Computed values

Compound, Space group, Functional, Pressure derivative of the average refractive index (dn/dP) [10⁻³ per GPa], Maximum stress-optic constant C [per TPa], max. AOFM for longitudinal acoustic waves [10⁻¹⁵ s³/kg], Maximum n⁷p²/(ρv) for Brillouin scattering [10⁻⁹ m² s/kg]
rhombohedral LaKTe2, R-3m, r²SCAN+rVV10, 29.41, 16.08, 31.75, 642